| compound | symmetry | case | functional | remark | surface energy γ [J/m²] |
|---|---|---|---|---|---|
| ZnC4H2O4·2H2O(010) surface | Cc | - | r²SCAN+rVV10 | - | 0.29 |
| Hf3Se2(001) surface | I4/mmm | - | r²SCAN+D4 | - | 0.18 |
| Mg3ZnTe4(102) surface | I-42m | - | r2SCAN | - | 0.36 |
| ZrBi(010) surface | Cmcm | - | r2SCAN | - | 0.68 |
| YCo3B2(21-31) surface | P6/mmm | treated as non-magnetic | RPBE | - | 2.16 |
| La5InSe4(100) surface | I4/m | - | PBEsol | - | 0.79 |
| Bi16GeO19(SO3)7(01-1) surface | P1 | - | r2SCAN | - | 0.50 |
| Mg2GaSbO6 | R3 | (10-17) surface | r2SCAN | may be polar | 1.37 |
| Al2BiP(211) surface | I-42d | - | r2SCAN | - | 0.74 |
| Nb3GaC | Cmcm | (011) surface | r2SCAN | - | 2.54 |
| Mg6Se5S(10-1) surface | C2/m | - | r2SCAN | - | 0.40 |
| MgCr2Se4 | Fd-3m | (311) surface | r2SCAN | may be polar | 0.77 |
| SnIrSe(10-1) surface | P2_1 | - | r2SCAN | - | 1.17 |
| alpha-FeB2O4(100) surface | - | - | r2SCAN | - | 0.71 |
| TaNb4C4 | Cm | (151) surface | r2SCAN | - | 1.98 |
| HgIn2Se3(201) surface | Pmma | - | r²SCAN+rVV10 | - | 0.31 |
| SrWN3(111) surface | C2/m | - | r2SCAN | - | 0.82 |
| PdCuZn3(107) surface | I4mm | - | r2SCAN | - | 1.31 |
| Y5Al3C4(210) surface | P4/mbm | - | r2SCAN | - | 1.51 |
| NdNi4Ga6 | P-6m2 | (11-20) surface, no spin | r2SCAN | - | 1.36 |
| MnRu3(10-10) surface | P6_3/mmc | - | r2SCAN | - | 2.69 |
| La3Co4Si4(114) surface | Immm | - | r2SCAN | - | 1.24 |
| In18TiMo2O36 | P1 | (001) surface | r2SCAN | - | 0.69 |
| C49 ZrSi2(010) surface | - | - | r2SCAN | - | 1.85 |
| Sc2CoGa8(101) surface | P4/mmm | treated as non-magnetic | r2SCAN | - | 1.25 |
| V6SiSb(100) surface | Pm-3 | - | r2SCAN | - | 2.23 |
| CoAu2O5(001) surface | P-1 | - | r2SCAN | - | 0.57 |
| Cs3SbI(111) surface | C2/m | - | r²SCAN+rVV10 | - | 0.22 |
| BeZnSi2P4(100) surface | I-4 | - | r2SCAN | - | 1.12 |
| Ba3FeN3(11-22) surface | P6_3/m | - | r2SCAN | - | 0.59 |
| AgZn2GaO4 | Pmn21 | (110) surface | r2SCAN | - | 0.80 |
| KBiP2S6 | P21 | (001) surface | r2SCAN | - | 0.19 |